First-principles data

D019 Co3Mo (P63/mmc, No. 194), +1% equibiaxial strain in (0001), other strain components zero / EAM (force field) / E_strained − E_unstrained 2.770 meV per atom / mean in-plane stress σ_∥ (positive = tensile) 3.574 GPa
Cu6Ba3SiGe2 (C2/m, No. 12), (001) biaxial strain, ε = +1.5% / SevenNet-0 (machine-learned potential) / E_strained − E_unstrained 3.639 meV per atom / mean in-plane stress σ_∥ (positive = tensile) 1.720 GPa
A15 tungsten, [111] axis strained uniaxially by +2% / GFN1-xTB (tight binding) / E_strained − E_unstrained 1.847 meV per atom / σ_uniaxial (tensile > 0) 1.634 GPa
36H-silicon carbide, (0001) biaxial strain, ε = -0.5% / PBEsol / E_strained − E_unstrained 0.973 meV per atom / mean in-plane stress σ_∥ (positive = tensile) -3.045 GPa
ordered In0.6Ga0.4As (C2, No. 5), (100) biaxial strain, ε = -1.2% / r2SCAN / E_strained − E_unstrained 2.578 meV per atom / mean in-plane stress σ_∥ (positive = tensile) -1.300 GPa
ordered Cd0.75Hg0.25S (R3m, No. 160), (11-20) biaxial strain, ε = +2% / Stillinger-Weber (force field) / E_strained − E_unstrained 7.844 meV per atom / mean in-plane stress σ_∥ (positive = tensile) 2.470 GPa
hanawaltite (Hg7O3Cl2), (001) biaxial strain, ε = +1% / PBEsol / E_strained − E_unstrained 0.886 meV per atom / mean in-plane stress σ_∥ (positive = tensile) 0.649 GPa
InTi2Hf2 (Pmmm, No. 47), (001) biaxial strain, ε = +1% / r2SCAN (remark: doubtful) / E_strained − E_unstrained 1.761 meV per atom
Al3Ga3In2As8 (P3m1, No. 156), (10-10) biaxial strain, ε = -2.4% / PBEsol / E_strained − E_unstrained 12.28 meV per atom / mean in-plane stress σ_∥ (positive = tensile) -3.394 GPa
GaIn3TeSe3 (R3m, No. 160), [11-20] axis strained uniaxially by -0.8% / r2SCAN+D3(BJ) / E_strained − E_unstrained 0.390 meV per atom / σ_uniaxial (tensile > 0) -0.501 GPa
ZrNa2SeO6 (R-3, No. 148), +2% equibiaxial strain in (0001), other strain components zero / r2SCAN (remark: doubtful: two programs disagree under PBEsol) / E_strained − E_unstrained 9.664 meV per atom
trichromium silicide (Pm-3n, No. 223), (001) biaxial strain, ε = +3% / r2SCAN (remark: doubtful) / E_strained − E_unstrained 33.79 meV per atom